Simulation summary

| crystal | space group | case | functional | result | measured |
|---|---|---|---|---|---|
| cobalt silicide (CoSi₂) | I4/mcm | - | r²SCAN | volumetric mass density 5.389 g/cm³; average nearest-neighbor distance ⟨d_NN⟩ 2.372 Å; cell parameter a 5.434 Å; c lattice constant 4.805 Å; mean bond length between the Si site and its 5 nearest neighbours 2.385 Å | CoSi2 (CaF2 type, Fm-3m): density 4.92 g/cm³ |
| 1T-NbTe₂ | - | -1.5% uniaxial deformation along [1-100] | rVV10 | lowest q = 0 optical phonon frequency ν_opt (minus sign if imaginary) 103.4 cm⁻¹ | - |
| TaW2Mo5 | I4/mmm | - | HSE06 | density of states N(E) averaged over approximately E_F ± 0.2 eV 0.407 states/eV per atom | - |
| BeCu2SnS4 | I-4 | - | HSE06 | heat of formation -0.64 eV/atom | - |